First-principles data

compound	space group	system	method	remark	result
bare TiN(100) surface	-	reaction pyrrole → NC4H4* + H* (by N-H scission, with the H going to the surface's N), supercell area of 1.16 nm²	RPBE//r²SCAN+rVV10	r2SCAN+rVV10 missed its lab check on barriers	Ea from the adsorbed state 0.69 eV; transition-state energy referenced to the reactants at infinite separation 0.94 eV
the aqueous cleavage of the Zn-O bond of Zn(OH)(H2O)2-OSn(OH)3 (a cluster model of an oxide of In, Ga, Zn or Sn, such as IGZO or ITO) by acid hydrolysis with H3O⁺	-	3 further explicit waters, etchant at 1 mol/L, hydrolysis	ωB97M-V/SMD//B3LYP-D4	this method missed its lab check; a structure keeps a stray imaginary mode; the metal has fewer neighbors than in many solids, so may react far more easily than its film; the metal may hold too few waters; ωB97M-V's barriers on metals are below measured ones; forms with a further bridge, which can be much lower, were left out	in vacuo electronic energy contribution to the free energy of activation at 25 °C 20.0 kJ/mol; implicit solvation contribution to the free energy barrier at 25 °C -0.2 kJ/mol; ZPE part of the Gibbs barrier (25 °C) 7.2 kJ/mol; thermal enthalpy part of the Gibbs energy barrier at 25 °C -7.4 kJ/mol; entropic barrier −TΔS‡ at 25 °C 15.7 kJ/mol
solid Zr(C5H5)2(CH6B)2 (CH6B has SMILES [BH3-]C)	-	molecular crystal, space group Pna21, 4 formula units per primitive cell	r²SCAN-D4//rev-vdW-DF2	the same calculation in rev-vdW-DF2 missed its lab check on differences between like compounds	electronic sublimation energy (no vibrational corrections) 103.4 kJ/mol; latent heat of sublimation at 298 K, estimated by subtracting 2RT from the static energy 98.4 kJ/mol; ΔE_disp (D4 part of the static sublimation energy) 60.1 kJ/mol
gaseous In2(C4H10N2O2)(iPr)4 (C4H10N2O2 has SMILES CN([O-])CCN(C)[O-])	-	from the crystal with space group P-1, 2 formula units per primitive cell, hypothetical packing copied from the Ga analogue	rev-vdW-DF2	-	molecular dipole moment 3.39 D; average In–O bond length 2.162 Å; average In–C bond length 2.203 Å; average In–N bond length 2.338 Å
dried amorphous SiO2 surface with strained, exposed Si and a free OH density of 1.4 nm⁻²	-	Al atom (in C2H6Al; bonded to 2 C, and to 2 O of the surface) of reacted AlMe3 (split into C2H6Al (on O) and CH3 (on Si)), 0.69 nm⁻² coverage	r²SCAN ΔSCF on r²SCAN+rVV10 geometries	not checked against measurements; one small patch, and a learned potential made the glass; the surface is metastable, as it has a lower form; other products may be lower	XPS chemical shift of Al 2p3/2 with respect to Al bound to 3 C in gaseous trimethylaluminium -0.29 eV; initial-state part of the Al 2p3/2 shift (relative to Al bonded to 3 C in gaseous AlMe3) 0.58 eV; final-state (screening) part of the Al 2p3/2 shift (relative to Al bonded to 3 C in gaseous AlMe3) -0.87 eV
bare Ru(0001)	-	reaction [C2H3O2]* + RuCp2 → C5H5* + [C2H3O2]Ru(C5H5)* (RuCp2 = bis(cyclopentadienyl)ruthenium) at a full inhibitor layer of acetic acid (bound by AcOH → C2H3O2* + ½ H2; 7.6 per nm²), 1.57 nm² cell	rev-vdW-DF2//r²SCAN+rVV10	not checked against measurements; from a constrained structure, not a true saddle	transition-state energy referenced to the reactants at infinite separation 6.03 eV; Ea from the adsorbed state 6.34 eV
Pt	Fm-3m	B trapped at a vacancy, B next to 5 Pt	PBEsol on rescaled r²SCAN geometries	not checked against measurements; run without spin, though r2SCAN would give the crystal moments	Eb of interstitial B to the vacancy (no ZPE, Eb > 0 for attraction) 0.25 eV; Eb(B–vacancy) for interstitial B (positive = bound, incl. r²SCAN ZPE) 0.25 eV
SnH2F⁺ formation from gas-phase SnH3F (e⁻ + SnH3F → SnH2F⁺ + H + 2e⁻)	-	-	ωB97M-V//ωB97X-D3(BJ)	not checked against measurements	minimum energy thermochemically required for the reaction at 0 K 11.21 eV
pair of neutral Co and Tl atoms in vacuum	-	lowest-lying state found, measured from the free-atom dissociation limit	scalar-relativistic MP2	not checked against measurements; lacks spin-orbit coupling, which matters here; less sure, as one determinant describes the pair poorly	interatomic potential at 1.3 Å 50.05 eV; interatomic potential at 1.4 Å 31.38 eV
beta-gallium oxide	C2/m	Sc_Ga center, most favourable atomic arrangement for each defect charge	HSE06	not checked against measurements	relaxation volume in charge state 0 6.1 Å3; strain derivative of the formation energy in charge state 0 under tensile biaxial strain in the (001) plane -104 meV/%; strain derivative of the defect formation energy under uniaxial tension along [100], charge state 0 -25 meV/%
low-density a-InGaZnO4 model with ρ = 4.75 g·cm⁻³	-	O atom (neighbours Ga at 1.85 Å (which has 4 O), Zn at 2.01 Å (3 O), In at 2.06 Å (4 O)), quenched, defect-free, sample ID 2, 1 eV broadening applied, energy calibrant: measured ZnO peak	r²SCAN with half a core hole	not checked against measurements; a learned potential made the glass	X-ray absorption cross-section σ at O K-edge peak 1 of 2 1.02 Mb; O K-edge XAS intensity at the top of peak 2 of 2 (as a cross section) 1.09 Mb
amorphous indium gallium zinc oxide (In:Ga:Zn = 1:2:1 in atomic ratio) with interstitial oxygen	-	site whose q = 0 relaxed structure is a peroxide, cation distances 1.91 Å (Ga) and 2.11 Å (Ga) for one O, 1.95 Å (Ga) and 2.03 Å (Zn) for the other	HISS	a learned potential made the glass; not checked against measurements, and a related check on crystals missed; a single hole may be bound too weakly; one site in one model; includes a lasting rearrangement of the glass	trap depth Ec − Et (0/-1) 0.65 eV; trap depth Ec − Et (-1/-2) 1.89 eV; trap level Et − Ev (0/-1) 2.94 eV; trap level Et − Ev (-1/-2) 1.69 eV
GaF3(01-12) slab with one more GaF3 unit	-	reaction Ga(CH3)* + F* + Al(CH3)3(g) → Ga(CH3)2* + AlF(CH3)2(g) at the added Ga atom (originally bonded to 6 F), cell area 2.01 nm²	HSE06-D3(BJ)//r²SCAN+rVV10	not checked against measurements; a state may be metastable	energy change on ligand uptake -1.05 eV
beta-silicon nitride	-	Si_N–V_N complex, charge -3, spin 1/2, on the N site with 3 Si at a mean 1.74 Å and the N site with 3 Si at a mean 1.74 Å, about C1 symmetry, nucleus: Si with 3 N at 1.85 to 1.90 Å and 1 Si at 2.34 Å, with the most spin	PBEsol on HSE06 geometries	the isotropic part lacks core polarization	Si-29 contact hyperfine constant -302 MHz; ²⁹Si dipolar hyperfine coupling T (A∥ = a_iso + 2T) -14.7 MHz
silicon-I	-	Mo_i center, in the lowest-energy configuration along its migration path	PBEsol	the same calculation in r2SCAN missed its lab check	relaxation volume in charge state 0 1.2 Å3
amorphous silicon nitride with excess silicon and 13 at.% incorporated H (SiN:H, simulated as Si52N56H16)	-	reaction Si-Si + HF → Si-F + H-Si of one molecule with one Si-Si bond, at one 2.56 Å bond picked for a low transition state, with the attacked Si bonded to 1 H, 2 N and 1 Si, and the leaving Si to 1 N and 3 Si at angles of 89°, 118° and 126° to the bond	r²SCAN+rVV10	the glass is a bond-switching model	zero-point energy correction to the pre-reaction complex energy (relative to the free gas and the empty glass) 0.06 eV; change in zero-point energy on reaction (from the free molecule and the empty glass) 0.06 eV
W	Im-3m	free-standing 0.9 nm thick (110) film, 4 atomic layers	PBEsol + non-self-consistent spin-orbit coupling on rescaled r²SCAN geometries	-	N(EF) 0.696 states/(eV atom)
oxygen interstitial (O_i) in amorphous In-Zn oxide with In:Zn = 2:1	-	at a site where it rests at charge 0 as a peroxide ion, with O bonded to Zn at 2.03 Å, In at 2.18 Å, Zn at 2.44 Å, and O bonded to Zn at 2.09 Å, In at 2.28 Å, In at 2.56 Å	DD-PBE0	a learned potential made the glass; not checked against measurements, and a related check on crystals missed; a single hole may be bound too weakly; one site in one model	trap depth Ec − Et (0/-1) 0.19 eV; trap depth Ec − Et (-1/-2) 1.07 eV; trap level Et − Ev (0/-1) 2.43 eV; trap level Et − Ev (-1/-2) 1.56 eV
(110) surface of molybdenum with a 2×1 superstructure of oxygen in threefold hollows at half-monolayer coverage	-	O atom (in OH; bonded to H, and to 3 Mo of the surface) of the adsorbed product of the step H2O → OH* + H* (H2O dissociates at a bond to H), 0.89 nm⁻² coverage	r²SCAN+rVV10	the product may have lower forms	oxygen–hydrogen bond length 0.97 Å; min. O-Mo bond length (to surface) 2.10 Å; O-Mo bond length to surface (max) 2.25 Å; vertical offset Δz from the highest non-H atom of the pre-adsorption surface 0.3 Å
surface reaction CCHCH(O)CHC_ads → CCHCHO_ads + CHC_ads over Ir(111)	-	-	harmonic transition-state theory on optB88-vdW//rev-vdW-DF2	the same calculation in rev-vdW-DF2 missed its lab check on barriers	log10 k_fwd (s⁻¹) at 200 °C 5.5; log10 k_fwd (s⁻¹) at 300 °C 7.0; log10 k_fwd (s⁻¹) at 400 °C 8.0; log10 of the site-normalized backward rate constant in s⁻¹ at unit coverages, 300 °C 5.8
ordered Hf0.5Zr0.5O2	Pc	Si_Hf–V_O complex, chemically ordered alloy, most stable configuration at every charge state	DD-r²SCAN	not checked against measurements	relaxation volume in charge state -1 with the Fermi level at the valence band maximum 3.0 Å3; relaxation volume for q = -1, EF at the CBM 0.8 Å3
a stack of amorphous SiO2 between Mo(110) electrodes with 1.8 more O per nm²	-	interface 2	LAK	one small model of the interface; the same calculation in HSE06 failed its lab check on electron barriers	barrier for holes between the metal Fermi level and the oxide valence band edge 3.90 eV
gaseous SnCl2(NMe2)2⁺	-	doublet, cation of: dichlorobis(dimethylamido)tin	ωB97X-D3(BJ)	-	algebraically smallest sum of Hirshfeld atomic spin populations over one NMe2 ligand 0.00; highest Hirshfeld fragment spin population among the dimethylamido ligands 0.97
gaseous PO(OH)2	-	name: dihydroxooxophosphorus	ωB97M-V without VV10//ωB97X-D3(BJ)	-	molecular dipole moment 1.21 D